Computed values

gaseous SiMe3I (name: iodotrimethylsilane) was studied in B2GP-PLYP-D3(BJ)//ωB97X-D3(BJ) (remark: not checked against measurements), where its vertical ionization energy equals 9.13 eV and its adiabatic ionization energy equals 8.79 eV. gaseous In(NH2)2 (name: diamidoindium) was studied in r2SCAN-D4//ωB97X-D3(BJ) (remark: not checked against measurements), where its vertical ionization energy equals 7.65 eV, its adiabatic ionization energy equals 6.78 eV, its vertical electron affinity equals 1.25 eV, its adiabatic electron affinity equals 1.70 eV and its anion vertical detachment energy equals 1.90 eV. gaseous Hf(SiCl3)Cl3 (name: trichloro(trichlorosilyl)hafnium) was studied in r2SCAN-D4//ωB97X-D3(BJ) (remark: not checked against measurements), where its vertical ionization energy equals 9.53 eV, its adiabatic ionization energy (the cation is rearranged) equals 8.44 eV, its vertical electron affinity equals 1.54 eV, its adiabatic electron affinity equals 1.97 eV and its anion vertical detachment energy equals 2.58 eV. gaseous SnOF2 (name: difluorooxotin) was studied in r2SCAN-D4//ωB97X-D3(BJ) (remark: not checked against measurements), where its vertical ionization energy equals 11.07 eV, its adiabatic ionization energy equals 10.69 eV, its vertical electron affinity equals 1.80 eV, its adiabatic electron affinity equals 3.14 eV and its anion vertical detachment energy equals 3.97 eV. gaseous As2H4 (name: diarsane) was studied in ωB97M-V//ωB97X-D3(BJ), where its vertical ionization energy equals 9.00 eV and its adiabatic ionization energy equals 8.74 eV. gaseous IrH (name: iridium monohydride) was studied in PBE0-D3(BJ)//ωB97X-D3(BJ) (remark: not checked against measurements), where its vertical ionization energy equals 8.82 eV and its adiabatic ionization energy equals 8.82 eV. Within r2SCAN-D4//ωB97X-D3(BJ), gaseous WO2(OH)(OtBu) (name: (tert-butoxo)(hydroxo)dioxotungsten) (remark: not checked against measurements) is found to have a vertical ionization energy of 10.09 eV, an adiabatic ionization energy of 9.61 eV, an adiabatic electron affinity of 0.82 eV and an anion vertical detachment energy of 2.16 eV. Within B2GP-PLYP-D3(BJ)//ωB97X-D3(BJ), gaseous GeMe3(iPr) (name: isopropyltrimethylgermane) (remark: not checked against measurements) is found to have a vertical ionization energy of 9.22 eV and an adiabatic ionization energy of 8.19 eV. Within B2GP-PLYP-D3(BJ)//ωB97X-D3(BJ), gaseous Ti(NH2)(NMe2)2 (name: amidobis(dimethylamido)titanium) (remark: not checked against measurements) is found to have a vertical ionization energy of 5.64 eV and an adiabatic ionization energy of 5.57 eV. gaseous W(NtBu)2(NMe2)2 (name: bis(tert-butylimido)bis(dimethylamido)tungsten (BTBMW)) was studied in r2SCAN-D4//ωB97X-D3(BJ) (remark: not checked against measurements), where its vertical ionization energy equals 6.68 eV, its adiabatic ionization energy equals 6.72 eV, its adiabatic electron affinity equals 0.01 eV and its anion vertical detachment energy equals 0.97 eV. Within B2GP-PLYP-D3(BJ)//ωB97X-D3(BJ), gaseous Cu(NHMe) (name: (methylamido)copper) (remark: not checked against measurements) is found to have a vertical ionization energy of 7.63 eV, an adiabatic ionization energy of 7.23 eV, a vertical electron affinity of 0.64 eV, an adiabatic electron affinity of 0.68 eV and an anion vertical detachment energy of 0.75 eV. Within r2SCAN-D4//ωB97X-D3(BJ), gaseous AlF2 (name: aluminium difluoride) (remark: not checked against measurements) is found to have a vertical ionization energy of 9.66 eV, a vertical electron affinity of 1.52 eV, an adiabatic electron affinity of 1.78 eV and an anion vertical detachment energy of 2.08 eV. Within CCSD(T)//ωB97X-D3(BJ), gaseous SiH2Cl2 (name: dichlorosilane (DCS)) is found to have a vertical ionization energy of 11.80 eV, an adiabatic ionization energy of 11.36 eV and an adiabatic electron affinity of 0.22 eV. Within r2SCAN-D4//ωB97X-D3(BJ), gaseous SeHF (name: fluorohydridoselenium) (remark: not checked against measurements) is found to have a vertical ionization energy of 9.81 eV, an adiabatic ionization energy of 9.74 eV, a vertical electron affinity of 0.26 eV and an anion vertical detachment energy of 2.72 eV. gaseous InO(OH) (name: hydroxooxoindium) was studied in CCSD(T)//ωB97X-D3(BJ) (remark: not checked against measurements), where its vertical ionization energy equals 9.64 eV, its adiabatic ionization energy equals 9.41 eV, its vertical electron affinity equals 0.77 eV, its adiabatic electron affinity equals 1.52 eV and its anion vertical detachment energy equals 2.82 eV. gaseous SbH2(OMe) (name: dihydrido(methoxo)antimony) was studied in ωB97M-V//ωB97X-D3(BJ) (remark: not checked against measurements), where its vertical ionization energy equals 9.87 eV, its adiabatic ionization energy equals 9.02 eV, its adiabatic electron affinity equals 0.02 eV and its anion vertical detachment energy equals 0.49 eV. gaseous Ti(C5Me5)(OMe)2 (name: dimethoxo(pentamethylcyclopentadienyl)titanium) was studied in r2SCAN-D4//ωB97X-D3(BJ) (remark: not checked against measurements), where its vertical ionization energy equals 5.79 eV and its adiabatic ionization energy equals 5.71 eV. gaseous i-C3F7 (name: heptafluoroisopropyl radical) was studied in ωB97M-V//ωB97X-D3(BJ) (remark: not checked against measurements), where its vertical ionization energy equals 10.76 eV, its vertical electron affinity equals 1.60 eV and its anion vertical detachment energy equals 3.39 eV. gaseous PH2F (name: fluorophosphine) was studied in B2GP-PLYP-D3(BJ)//ωB97X-D3(BJ), where its vertical ionization energy equals 10.56 eV. Within r2SCAN-D4//ωB97X-D3(BJ), gaseous AlH(NH3) (name: amminehydridoaluminium) (remark: not checked against measurements) is found to have a vertical ionization energy of 6.62 eV and an adiabatic ionization energy of 6.32 eV. Within PBE0-D3(BJ)//ωB97X-D3(BJ), gaseous NO3 (name: the neutral radical of the nitrato ligand) (remark: not checked against measurements) is found to have a vertical ionization energy of 13.00 eV, an adiabatic ionization energy (the cation is in loosely held pieces) of 11.69 eV, a vertical electron affinity of 3.50 eV and an anion vertical detachment energy of 3.95 eV. Within ωB97M-V//ωB97X-D3(BJ), gaseous MoCl2Br (name: bromodichloromolybdenum) (remark: not checked against measurements) is found to have a vertical ionization energy of 9.21 eV, an adiabatic ionization energy of 9.00 eV, a vertical electron affinity of 1.90 eV, an adiabatic electron affinity of 2.62 eV and an anion vertical detachment energy of 3.21 eV. gaseous CHFClBr (name: bromochlorofluoromethane) was studied in ωB97M-V//ωB97X-D3(BJ), where its vertical ionization energy equals 11.03 eV and its adiabatic ionization energy equals 10.68 eV. gaseous IrCp(C4H6) (name: (butadiene)(cyclopentadienyl)iridium) was studied in r2SCAN-D4//ωB97X-D3(BJ) (remark: not checked against measurements), where its vertical ionization energy equals 7.15 eV and its adiabatic ionization energy equals 6.73 eV. Within r2SCAN-D4//ωB97X-D3(BJ), gaseous SiH2(NEt2)2 (name: bis(diethylamino)silane (BDEAS)) (remark: not checked against measurements) is found to have a vertical ionization energy of 7.28 eV and an adiabatic ionization energy of 7.15 eV. gaseous Te(iPr)Cl (name: chloro(isopropyl)tellurium) was studied in r2SCAN-D4//ωB97X-D3(BJ) (remark: not checked against measurements), where its vertical ionization energy equals 7.99 eV, its adiabatic ionization energy equals 7.93 eV, its vertical electron affinity equals 0.48 eV, its adiabatic electron affinity equals 1.61 eV and its anion vertical detachment energy equals 2.54 eV. Within B2GP-PLYP-D3(BJ)//ωB97X-D3(BJ), gaseous Rh(hfac)(C2H4)2 (name: bis(ethylene)(hexafluoroacetylacetonato)rhodium) (remark: not checked against measurements) is found to have a vertical ionization energy of 8.34 eV, an adiabatic ionization energy of 8.14 eV, a vertical electron affinity of 1.02 eV, an adiabatic electron affinity of 1.51 eV and an anion vertical detachment energy of 1.77 eV. Within ωB97M-V//ωB97X-D3(BJ), gaseous SiBr(OMe) (name: bromo(methoxo)silicon) (remark: not checked against measurements) is found to have a vertical ionization energy of 9.53 eV, an adiabatic ionization energy of 9.01 eV, a vertical electron affinity of 0.10 eV, an adiabatic electron affinity of 0.49 eV and an anion vertical detachment energy of 0.94 eV. gaseous TiCl(NMe2) (name: chloro(dimethylamido)titanium) was studied in B2GP-PLYP-D3(BJ)//ωB97X-D3(BJ) (remark: not checked against measurements), where its vertical ionization energy equals 6.81 eV and its adiabatic ionization energy equals 6.60 eV. Within ωB97M-V//ωB97X-D3(BJ), gaseous Si(iPr)F2 (name: difluoro(isopropyl)silicon) (remark: not checked against measurements) is found to have a vertical ionization energy of 8.39 eV, an adiabatic ionization energy of 7.28 eV, a vertical electron affinity of 1.09 eV and an anion vertical detachment energy of 2.26 eV. Within r2SCAN-D4//ωB97X-D3(BJ), gaseous ZnEt2(NMe3) (name: diethyl(trimethylamine)zinc) (remark: not checked against measurements) is found to have a vertical ionization energy of 7.43 eV and an adiabatic ionization energy of 6.71 eV. gaseous IrFCl (name: chlorofluoroiridium) was studied in B2GP-PLYP-D3(BJ)//ωB97X-D3(BJ) (remark: not checked against measurements), where its vertical ionization energy equals 10.20 eV, its adiabatic ionization energy equals 10.16 eV, its vertical electron affinity equals 2.75 eV, its adiabatic electron affinity equals 2.84 eV and its anion vertical detachment energy equals 2.96 eV.